Simulation summary

Ba7 Cu1 O48 Ru16 [Cm, no. 8]; r²SCAN; largest atomic moment: 1.37 μB; magnetisation: 0.01 T
tetragonal Nb5Ge3 (213); r²SCAN; adsorption energy of whole H2O in r2SCAN: -1.04 eV
V2Cu [Immm], (010) surface; r²SCAN; work function: 4.06 eV
Li2 Se2 [P-1, no. 2]; r²SCAN; net magnetic moment: 0.00 μB per atom
Li3LaBi2 [P-3m1]; r²SCAN (remark: no self-trapped carrier was found); hole self-trapping energy: 0.00 eV
B2 Cr1 Dy1 O6 [R-3, no. 148]; r2SCAN+U (remark: 4f moments left out; the magnetic order is undecided); largest atomic moment: 2.48 μB; magnetisation: 0.34 T; lead of parallel spins over the best other order: 0.0 meV per magnetic atom
Fe2 Ge3 O8 [P43212, no. 96]; r2SCAN+U; density: 5.30 g/cm³; energy above competing phases: 35 meV/atom
Ag1 Al1 O4 Zn2 (101) [I-42m, no. 121]; r²SCAN; surface energy: 0.95 J/m²
full-Heusler Fe2MnGe; r²SCAN; mean energy of a set of vacancies: 0.50 eV
La3SnO [Pm-3m]; r2SCAN+rVV10; formation energy: -1.72 eV per atom
Ge1 Rh5 Ta2 [Pbam, no. 55]; revTPSS; density: 13.65 g/cm³; states at Fermi level: 0.70 per eV per atom
Co3 Mg4 O32 P8 Sn1 Sr4 [P1, no. 1]; r2SCANh (remark: the magnetic order is undecided); net magnetic moment: 0.06 μB per atom
As2 Ni2 O8 Sr1 [I41cd, no. 110]; r2SCAN+U; net magnetic moment: 0.00 μB per atom
Ba2 Sb2 Zn1 [Ibam, no. 72], start: r²SCAN; G0W0@r2SCAN; least direct gap by G0W0 from r2SCAN: 1.18 eV; excess of the least direct gap over the band gap by G0W0 from r2SCAN: 0.20 eV
Ir3Ge7 [Im-3m], (211) surface; r²SCAN; surface energy: 0.94 J/m²
Hf4TiN5 [R-3m], interstitial O; r²SCAN; binding energy of one added O atom: 0.83 eV; volume that one added O atom takes up: 11.8 Å³; change of the cell's net moment with one O atom added: 0.00 μB